Simulation summary

Compound & Symmetry & System & Theory & Remark & Result & measured \\
\hline
rhombohedral TcCsF6 & R-3m, #166 & +3% equibiaxial strain in (0001), other strain components zero & r2SCAN meta-GGA & - & elastic strain energy 1.462 meV per atom; direction-averaged in-plane stress σip (positive for tension) 0.828 GPa & - \\
rhombohedral RuLa2SrO6 & R-3, #148 & - & PBEsol+DMFT & - & largest persistent d-electron local moment in the paramagnet 1.739 μ_B; max. d-shell μ_inst 2.090 μ_B & - \\
tetragonal CdCaO2 & P4/nmm, #129 & - & RPA@r2SCAN & - & formation energy -2.3 eV atom⁻¹ & - \\
trigonal AlGa3N4 & P3m1, #156 & uniaxial [0001] strain of -1.6% & GLLB-SC & - & electron effective mass 0.23 mₑ & - \\
orthorhombic Ni5Si & Cmmm, #65 & opposite spins on successive (100) layers & r2SCAN meta-GGA & - & computed band gap Eg 0.0 eV & - \\
beta-magnesium pyrovanadate & - & under biaxial strain of -1.5% in the (001) plane & r2SCAN meta-GGA & - & elastic strain energy 3.175 meV per atom; direction-averaged in-plane stress σip (positive for tension) -2.887 GPa & - \\
Mg3Zn3S4Se2 & P3m1 & - & PET-MAD-S 1.6 (machine-learned potential) & - & lowest optical phonon frequency at Γ (imaginary shown as negative) 32.12 cm⁻¹ & - \\
orthorhombic CuMnZr2 & Immm, #71 & under biaxial strain of -1.5% in the (001) plane & DFT (PBEsol) & - & computed band gap Eg 0.0 eV & - \\
tetragonal LiBSe2 & I-42d, #122 & - & r2SCAN+D3(BJ)-ATM+SOC & - & computed band gap Eg 2.3 eV & - \\
cubic Co4NbLa & F-43m, #216 & - & MACE-MPA-0 (machine-learned potential) & - & lowest optical phonon frequency at Γ (imaginary shown as negative) 94.04 cm⁻¹ & - \\
tetragonal Ni3PtV2 & P4/mmm, #123 & - & r2SCAN meta-GGA & - & volume per atom 12 Å3/atom & - \\
BiAlO3 & R3m & - & DFT (PBEsol) & - & harmonic average of the effective mass of holes over crystal directions 1.382 mₑ; median photon energy hν for optical transitions 6.197 eV & - \\
Co4Pd5PtNi2 & P1 & P1 order with 35% unlike pairs & EAM (force field) & - & volume per atom 13 Å3/atom & - \\
LuFeGa5 & P4/mmm & - & DFT (PBEsol) & - & formation energy -0.4 eV atom⁻¹ & - \\
monoclinic Hf3WS4Se4 & Cm, #8 & Cm site ordering, fraction of unlike pairs = 33% & PET-MAD-S 1.6 (machine-learned potential) & - & formation energy -1.4 eV atom⁻¹ & - \\
VPd7 & Fm-3m & - & DFT (PBEsol) & - & total magnetic moment per atom 0.1 μ_B/atom & - \\
monoclinic GaAlTeSSe & Pc, #7 & sheared by +3.38% between the [100] and [010] axes & B1WC & - & computed band gap Eg 2.8 eV & - \\
trigonal selenium (Se) & P3121, #152 & - & r2SCAN meta-GGA & doubtful: it relaxed to a cell whose proportions differ from the given one's by over 8%; without LO-TO splitting & highest Γ-point phonon frequency 246 cm⁻¹ & highest zone-centre phonon 237 cm⁻¹ (trigonal, A1 mode, Raman scattering) \\
trigonal Mo2InKO8 & P-3m1, #164 & - & PET-MAD-S 1.6 (machine-learned potential) & - & bulk modulus B 38 GPa & - \\
CsRbPtH4 & I-4m2 & +1% uniaxial strain along [100] & DFT (PBEsol) & - & elastic strain energy 0.069 meV per atom; longitudinal stress in uniaxial tension (+) or compression (−) 0.102 GPa & - \\
monoclinic indium(III) oxide (In2O3) & C2/m, #12 & - & r2SCAN meta-GGA & - & electron effective mass 0.16 mₑ & In2O3 (Ia-3): electron mass 0.3 m_e (crystalline) \\
monoclinic PtHfSr2O6 & C2/m, #12 & pressure: 10 GPa & HSE06 hybrid DFT & - & computed band gap Eg 3.7 eV & - \\
orthorhombic Sn3GaNb2 & Fdd2, #43 & - & r2SCAN+rVV10 & doubtful: it includes the strain energy of another functional's geometry & formation energy -0.1 eV atom⁻¹ & - \\
tetragonal AlZn2AgTe4 & I-42m, #121 & - & r2SCAN meta-GGA & - & formation energy -0.5 eV atom⁻¹ & - \\